DFT results

methylated amorphous SiO2 (a model of SiOCH), with 2.8 Si-CH3 and 1.4 OH per nm², reaction O-H* + CoCp(CO)2 → O-Co(CO)2* + CpH (CoCp(CO)2 = dicarbonyl(cyclopentadienyl)cobalt), 1.45 nm² cell, gas at 10 Pa | transition-state theory on HSE06-D3(BJ)//r2SCAN+rVV10 (remark: r2SCAN+rVV10 missed its lab check on sticking probabilities; one patch of a glass that a learned potential made; the slab may have a lower form) | Arrhenius activation energy of the reaction from the adsorbed state (250 °C): 1.73 eV | log10 of the rate constant of the reaction from the adsorbed state in s⁻¹ (250 °C): -4.1 | log10 of the reverse rate constant in s⁻¹ (250 °C): 9.9 | log10 of the reaction probability per collision (250 °C): -14.9
a-SiOCN (11 at.% H, Si₄₀O₄₀N₁₈C₁₀H₁₄ supercell), one NH3 molecule, lowest-energy site in one cell, centered 1.99 Å from the nearest atom of the pristine glass, shortest contact N–H 1.87 Å | r2SCAN on r2SCAN+rVV10 geometries (remark: not checked against measurements; the glass is a bond-switching model) | solution energy (from the free gas, negative if bound): -0.51 eV
amorphous In-Ga mixed oxide with a molar In-to-Ga ratio of 1:5, O atom (bonded to 3 Ga at 1.81 to 1.93 Å) (the lower in coupling of 2 such), pristine, quenched model 2 | r²SCAN (remark: such values missed their lab check; a learned potential made the glass) | quadrupole coupling C_Q of ¹⁷O: 3.92 MHz | field-gradient asymmetry η: 0.68
bare Rh(111) surface, surface Rh atom (bonded to 9 Rh, and to Al of the adsorbate; level with the adsorbate-free surface's top heavy atom) beside intact adsorbed AlMe3, at a coverage of 1.01/nm² | r2SCAN+rVV10 | shortest bond length Rh-Rh: 2.62 Å | longest bond length Rh-Rh: 2.80 Å | bond length Rh-Al (to the adsorbate): 2.46 Å
bare (110) face of NiAl, surface Ni atom (bonded to 6 Al and 4 Ni, and to Si and I of the adsorbate; 0.1 Å above the adsorbate-free surface's top heavy atom) beside reacted SiI4 (split into Si (on Al and Ni) and 4 × I (on Al and Ni)), at a coverage of 1.08/nm² | r2SCAN+rVV10 (remark: other products may be lower) | shortest bond length Ni-Al: 2.44 Å | longest bond length Ni-Al: 2.59 Å | shortest bond length Ni-Ni: 2.84 Å | longest bond length Ni-Ni: 2.98 Å | bond length Ni-Si (to the adsorbate): 2.41 Å | bond length Ni-I (to the adsorbate): 2.69 Å
removal of one bromine atom from an isolated Si(O)HBr molecule to leave Si(O)H | CCSD(T)//ωB97X-D3(BJ) (remark: not checked against measurements) | bond dissociation energy at 0 K: 3.71 eV
dissociative electron attachment to gas-phase TaF₂Cl₃ yielding TaFCl₃⁻ + F | CCSD(T)//ωB97X-D3(BJ) (remark: not checked against measurements) | thermochemical threshold energy at 0 K: 3.55 eV
F/Mo(100) with 20.2 F atoms nm⁻² adsorbed on the originally clean surface, cell area 0.79 nm² | r2SCAN+rVV10 (remark: a rebuilt layer, which a real surface needn't reach; from a provisional projection; r2SCAN+rVV10's magnetism here may be an artefact) | mean F-Mo ICOHP (added F bonded to 2 Mo): -2.96 eV | mean F-Mo bond order ICOBI (added F bonded to 2 Mo): 0.33
gaseous BH(NHMe)2, name: bis(methylamino)borane | B2GP-PLYP-D3(BJ)//ωB97X-D3(BJ) (remark: not checked against measurements) | adiabatic ionization energy: 8.21 eV
reaction Pt(CH3)3(Cp)* → Pt(CH3)2(Cp)* + CH3* on Si-terminated PtSi(011) (axes b < a < c) | harmonic transition-state theory on optB88-vdW//rev-vdW-DF2 (remark: the same calculation in rev-vdW-DF2 missed its lab check on barriers) | log10 of the forward rate constant in s⁻¹ (200 °C): 8.8 | log10 of the forward rate constant in s⁻¹ (300 °C): 9.4 | log10 of the forward rate constant in s⁻¹ (400 °C): 9.8 | log10 of the backward rate constant in s⁻¹ (300 °C, per site at unit coverages): -15.0 | log10 of the reaction probability per collision from the gas (300 °C): -1.0
single Sb atom on freestanding monolayer 1H-WS₂ with an O_S substitutional defect in the upper face | rev-vdW-DF2 on r2SCAN+rVV10 geometries (remark: the same calculation in r2SCAN+rVV10 missed its lab check) | binding energy (at its deepest site, against the free atom, positive if bound): 0.39 eV | energy relative to the free atom (at the transition state for passing through): 6.74 eV | energy relative to an adatom on the pristine sheet (at its deepest site): -0.10 eV | energy relative to an adatom on the pristine sheet (at the transition state for passing through): 7.03 eV
electron-induced dipolar dissociation of gaseous InBr₃(C₂H₄) into Br⁻ and InBr₂(C₂H₄)⁺ | ωB97M-V//ωB97X-D3(BJ) (remark: not checked against measurements) | thermochemical threshold energy at 0 K: 7.08 eV
Cl_O defect in a-In-Ga-Zn-O with a cation ratio of In:Ga:Zn = 5:1:3, O site with d(O–Zn) = 2.10 Å and d(O–In) = 2.10, 2.12, 2.33 Å in the defect-free cell | r²SCAN (remark: a learned potential made the glass; not checked against measurements; one site in one model) | reaction energy of filling the O vacancy (negative if favourable) (from ½Cl2, charge 0 when empty and +1 when filled, Fermi level at the conduction band minimum): -2.46 eV | reaction energy of filling the O vacancy (negative if favourable) (from ½Cl2, charge +2 when empty and +1 when filled, Fermi level at the conduction band minimum): -1.44 eV
o-HfO₂ (Pca2₁, polar) with 1.56% of O sites vacant and uncompensated, cell and ions relaxed to zero stress, Hf₃₂O₆₃ cell, single-domain state, 1 along the long axis, 3 along P measured from the fluorite phase | PBEsol (remark: not checked against measurements) | piezoelectric constant e33: -1.45 C/m² | piezoelectric constant e31: -1.44 C/m² | piezoelectric constant e32: -1.38 C/m² | piezoelectric constant e15: -0.21 C/m² | piezoelectric constant e24: 0.68 C/m²
Heusler ScNi₂In, r2SCAN-optimized geometry | PBEsol | ballistic conductance per area (across the (001) plane): 0.740 ×10¹⁵ S/m² | ballistic conductance per area (across the (110) plane): 0.821 ×10¹⁵ S/m² | ballistic conductance per area (across the (111) plane): 0.880 ×10¹⁵ S/m²
(N, F) co-doped SrHfO₃ perovskite (1 N and 1 F on O sites per 8 f.u.), most stable of the configurations tested, unstressed, P1 space group | HSE06 on r2SCAN+rVV10 geometries (remark: not checked against measurements) | theoretical band gap: 5.04 eV
a 3-layer stack of WS2 in AbA BcB AbA stacking, sites lettered from the bottom, anions in capitals | rev-vdW-DF2 with spin-orbit coupling (remark: not checked against measurements) | valence band maximum relative to the vacuum above (at Γ): -5.383 eV | share of the valence band maximum on layer 1 from the bottom: 20 % | share of the valence band maximum on layer 2 from the bottom: 61 % | share of the valence band maximum on layer 3 from the bottom: 20 % | conduction band minimum relative to the vacuum above (at 0.53 of the way from Γ to K): -4.303 eV | share of the conduction band minimum on layer 1 from the bottom: 31 %
amorphous InGaZnO4 of low density (4.75 g/cm³), In atom (bonded to 5 O; 3.46 Å from the defect) at an O vacancy holding one H (charge +1; as H on metal; the missing O was bonded to 2 In and 1 Ga; nearest metals Ga at 1.8 Å, In at 2.3 Å, In at 2.7 Å, Zn at 3.2 Å and In at 3.5 Å) | r²SCAN (remark: such values missed their lab check, which had only other elements; a learned potential made the glass) | quadrupole coupling C_Q of ¹¹⁵In: -127 MHz | field-gradient asymmetry η: 0.69
amorphous InGaZnO_x (In/Ga/Zn molar ratio 4/2/3), In atom (bonded to 5 O; 3.13 Å from the defect) at an O vacancy holding one H (charge -1; as H on metal; the missing O was bonded to 2 In and 1 Ga; nearest metals In at 1.9 Å, In at 2.1 Å, Ga at 2.9 Å, In at 3.1 Å and Ga at 3.2 Å) | r²SCAN (remark: such values missed their lab check, which had only other elements; a learned potential made the glass; it may ionize in a larger cell; metals trap two of the electrons, and in HSE06 such forms are almost never as stable as charge +1; includes a lasting rearrangement of the glass) | quadrupole coupling C_Q of ¹¹⁵In: 192 MHz | field-gradient asymmetry η: 0.15
tetragonal LaCu₂Sn₂ (P4/nmm, tetragonal), r2SCAN-optimized geometry | r2SCAN + SOC + Boltzmann transport with a constant relaxation time (remark: the same calculation in r2SCAN missed its lab check on Hall coefficients for a constant mean free path) | ordinary weak-field Hall coefficient at 295 K (negative if electron-like) (field along a): 3.96 ×10⁻¹⁰ m³/C | ordinary weak-field Hall coefficient at 295 K (negative if electron-like) (field along c): 1.93 ×10⁻¹⁰ m³/C | ordinary weak-field Hall coefficient at 295 K (negative if electron-like) (averaged over directions): 3.29 ×10⁻¹⁰ m³/C
*CH₃CHCH → *CH₂CHCH + *H on the Al/Ir-terminated IrAl(110) facet | optB88-vdW//rev-vdW-DF2 (remark: not checked against measurements) | reaction energy (each species adsorbed separately): 0.06 eV
amorphous InGaZnO_x (In/Ga/Zn molar ratio 2/1/3), In atom (with a share of the trapped electrons; neighbours O at 2.08, 2.17, 2.21 and 2.29 Å; nearest metal In at 2.82 Å; 2.67 Å from the defect) at interstitial H (charge -1; as a hydroxyl; nearest metals Zn at 2.4 Å, Ga at 2.5 Å, In at 2.7 Å, In at 2.7 Å and In at 2.7 Å) | r²SCAN (remark: such values missed their lab check, which had only other elements; a learned potential made the glass; metals trap two of the electrons, and in HSE06 such forms are almost never as stable as charge +1; includes a lasting rearrangement of the glass) | quadrupole coupling C_Q of ¹¹⁵In: -224 MHz | field-gradient asymmetry η: 0.88
Si₀.₅Ge₀.₅(100)-2×1 with one Cl saturating the dangling bond of each dimer atom, etch step (*Ge)(*Si)GeCl2 + Cl2(g) → (*Si)GeCl3 + *GeCl (Cl2 breaking the Ge-Ge back bond; once the site has reacted with 1 Cl2), at the Ge that starts bonded to Cl at 2.18, Cl at 2.27, Si at 2.44 and Ge at 2.52 Å, whose 2.52 Å bond breaks, 1.22 nm² cell | HSE06-D3(BJ)//r2SCAN+rVV10 (remark: includes the strain of a crowded layer; its k-points omit Γ, so the gap may be too wide; one random arrangement of the alloy) | theoretical gap of the thin slab with its surface states (before the step): 1.85 eV | highest occupied level of the slab (before the step, relative to vacuum): -6.57 eV | lowest unoccupied level of the slab (before the step, relative to vacuum): -4.73 eV | theoretical gap of the thin slab with its surface states (at the transition state): 1.56 eV | theoretical gap of the thin slab with its surface states (with the products adsorbed): 1.98 eV
cubic RhAl (rhodium aluminide) (Pm3̄m, cubic), self-supporting film (orientation (110), thickness 1.05 nm), 5-atomic-layer slab, ordered N adsorption on the top side at a coverage of 8 × 10¹⁴ atoms/cm², conduction along [11̄0] at 300 K | r²SCAN (remark: not checked against measurements; magnetic here, unlike the bulk, perhaps spuriously; functionals differ widely on its moments; the adsorbed layer is unstable against desorbing as molecules) | ballistic conductance per width: 4.89 G₀/nm | ballistic conductance per cross-sectional area: 0.360 ×10¹⁵ S/m² | ratio to the bulk's ballistic conductance per area: 0.875 | ratio to the bulk's conductivity (at the same constant relaxation time): 0.669 | share of the ballistic conductance in the majority spin channel: 38 % | ratio to the clean film's ballistic conductance (along the same crystal direction): 0.929
orthorhombic RhSi (rhodium monosilicide) (Pnma, orthorhombic), Si vacancy (V_Si) | r²SCAN (remark: not checked against measurements) | migration volume (along a): 4.5 Å³ | Vineyard attempt frequency (along a): 3.5 THz | magnitude of the saddle's imaginary frequency (along a): 2.4 THz
GaAs (gallium(III) arsenide), Hf-for-Ga substitution (Hf_Ga) | r2SCAN with HSE06 band edges (remark: this method missed its lab check) | highest stable charge: 1 e | lowest stable charge: 0.00 e
gaseous IrClBr3, name: tribromochloroiridium | ωB97M-V//ωB97X-D3(BJ) (remark: not checked against measurements; a ground state's spin is unsure) | adiabatic ionization energy: 9.02 eV | adiabatic electron affinity: 4.64 eV
VO₂⁺ + Cl + 2e⁻ channel in electron ionization of gaseous VO₂Cl | CCSD(T)//ωB97X-D3(BJ) (remark: not checked against measurements; some of this molecule's thresholds have a large triples correction) | thermochemical threshold energy at 0 K: 12.82 eV
AlBrCl adsorbate on the Al/Sc-terminated Al₃Sc(111) facet | rev-vdW-DF2 | net Bader charge on the adsorbate: -0.58 e | work function change on adsorption (one adsorbate per 1.16 nm²): 0.48 eV | highest harmonic wavenumber of the adsorbate: 511 cm-1
an isolated pair of neutral Ga and Os atoms, lowest electronic state found, classical scattering by the repulsive part of the potential, by centre-of-mass energy | scalar-relativistic MP2 (remark: not checked against measurements; less sure, as one determinant describes the pair poorly) | momentum-transfer cross section (at 100 eV): 4.52 Å²
pseudomorphic Co on Ru(0001) | PBEsol (remark: the same calculation in r2SCAN+rVV10 missed its lab check on wetting) | energy per atom to add monolayer 1 from the unstrained bulk metal (negative if it wets): 0.12 eV | energy per atom to add monolayer 2 from the unstrained bulk metal: 0.14 eV | energy per atom to add monolayer 3 from the unstrained bulk metal: 0.26 eV | change in surface energy from the first monolayer, against the bulk metal: 0.32 J/m² | binding energy per atom of the first monolayer against free atoms (positive if bound): 5.70 eV | energy per atom to bury the first monolayer under the substrate's top layer: 0.29 eV
the 180° domain wall on (11-20) in wurtzite AlN, the armchair inversion boundary, at -1% biaxial strain across the polar axis | PBEsol (remark: not checked against measurements) | wall energy: 310.6 mJ/m² | barrier for the whole wall to move one step: 310.3 mJ/m² | change in polarization across the wall: 277.3 μC/cm²